Calculated properties

Task: estimate the r2SCAN result for a neutral Zr vacancy (4-fold site) in Zr3Ge (space group P1) (32-atom cell, Zr-rich).
Answer: defect formation enthalpy ΔH$_{f}$ 2.97 eV

Task: estimate the r2SCAN+SOC result for a neutral Y vacancy in YPo (space group Fm-3m) (32-atom cell, Y-rich) (remark: doubtful: it includes the strain energy of another functional's geometry).
Answer: defect formation enthalpy ΔH$_{f}$ -0.70 eV

Task: estimate the BEEF-vdW result for a neutral Co vacancy (site 1 of 3) in V3Co5 (space group Cmmm) (32-atom cell, V-rich) (remark: doubtful: it includes the strain energy of another functional's geometry).
Answer: defect formation enthalpy ΔH$_{f}$ 1.45 eV

Task: estimate the r2SCAN result for a neutral interstitial O atom (O$_{\mathrm{i}}$) in Al$_{7}$CuPt$_{4}$ (space group #160) (48-atom cell, chemical potentials of the pure elements).
Answer: defect formation enthalpy ΔH$_{f}$ -1.67 eV

Q: What does PBEsol give for a neutral vacant Mg site (VMg) (site 5 of 5) in MnMg$_{15}$ (space group #187) (48-atom cell, Mg-rich growth conditions)?
A: The defect formation enthalpy ΔH$_{f}$ is 0.98 eV.

Task: estimate the r2SCAN result for a neutral interstitial O atom (O$_{\mathrm{i}}$) in Zn$_{4}$RbP$_{3}$ (space group #166) (32-atom cell, chemical potentials of the pure elements).
Answer: defect formation enthalpy ΔH$_{f}$ -1.99 eV

Q: What does HSE06 give for a neutral Se interstitial (Se$_{\mathrm{i}}$) in Cd$_{8}$S$_{3}$Se$_{5}$ (space group #156) (48-atom cell, chemical potentials of the pure elements) (remark: doubtful: it includes the strain energy of another functional's geometry)?
A: The defect formation enthalpy ΔH$_{f}$ is 1.49 eV.

Task: estimate the r2SCAN result for a neutral Ru vacancy (14-fold site) in NbRu3Si2 (space group P4/mmm) (24-atom cell, from the pure elements).
Answer: defect formation enthalpy ΔH$_{f}$ 1.92 eV

Task: estimate the PBEsol result for neutral Pt on the Sn site (PtSn) in PtSnHfS$_{6}$ (space group #156) (36-atom cell, chemical potentials of the pure elements) (remark: doubtful: it includes the strain energy of another functional's geometry).
Answer: defect formation enthalpy ΔH$_{f}$ -0.18 eV

Q: What does HSE06 give for a neutral interstitial C atom (C$_{\mathrm{i}}$) in Pt$_{2}$Ca$_{3}$Ge$_{3}$ (space group #11) (32-atom cell, chemical potentials of the pure elements) (remark: doubtful: it includes the strain energy of another functional's geometry)?
A: The defect formation enthalpy ΔH$_{f}$ is 2.94 eV.

Task: estimate the PET-OMAD-S (machine-learned potential) result for a neutral vacant Ga site (Va$_{\mathrm{Ga}}$) in GaPtV$_{6}$ (space group #200) (32-atom cell, chemical potentials of the pure elements).
Answer: defect formation enthalpy ΔH$_{f}$ 3.55 eV

Q: What does PET-OMAD-S (machine-learned potential) give for a neutral W-on-Si antisite (next to 1 Nb, 5 Si, 3 Ta and 1 W) in TaNbWSi6 (space group Fmm2) (27-atom cell, from the pure elements)?
A: The defect formation enthalpy ΔH$_{f}$ is 2.50 eV.

Task: estimate the r2SCAN result for a neutral vacant Pd site (VPd) (site 2 of 3) in Ga$_{3}$Pd$_{4}$Y$_{2}$Ge (space group #115) (30-atom cell, chemical potentials of the pure elements).
Answer: defect formation enthalpy ΔH$_{f}$ 1.79 eV

Q: What does BEEF-vdW give for neutral Cd on the Zn site (CdZn) (site 1 of 3) in Zn$_{3}$HgCd$_{2}$S$_{6}$ (space group #6) (24-atom cell, chemical potentials of the pure elements) (remark: doubtful: it includes the strain energy of another functional's geometry)?
A: The defect formation enthalpy ΔH$_{f}$ is 0.70 eV.

Q: What does MACE-MPA-0 (machine-learned potential) give for a neutral Al-on-Pt antisite in RuCo2PtAl4 (space group R-3m) (32-atom cell, from the pure elements)?
A: The defect formation enthalpy ΔH$_{f}$ is 2.43 eV.

Task: estimate the PBEsol result for a neutral vacant S site (VS) (site 2 of 5) in Pb$_{7}$S$_{5}$SeTe (space group #44) (28-atom cell, chemical potentials of the pure elements).
Answer: defect formation enthalpy ΔH$_{f}$ 2.13 eV